First-principles data

- bare Mo(100) following nitrogen adsorption, 7.6 × 10¹⁴ cm⁻² N added, 0.79 nm² supercell: r2SCAN+rVV10 (remark: from a provisional projection; r2SCAN+rVV10's magnetism here may be an artefact) back-bond strength as mean ICOHP before modification, Mo–Mo bonds that stay intact at surface Mo bonding to 1 added N -2.10 eV, ⟨ICOHP⟩ of intact Mo–Mo backbonds, after modification, surface Mo with 1 added N -1.81 eV